At the PBEsol level, the Zn$_2$Hg$_2$MgSe$_5$ (100) surface (space group #119) (slab thickness = 4.2 Å) shows a surface energy of 0.27 J/m2.

According to r2SCAN, WMoZrO$_8$ (space group #9) has an electron effective mass of 2.07 m_e.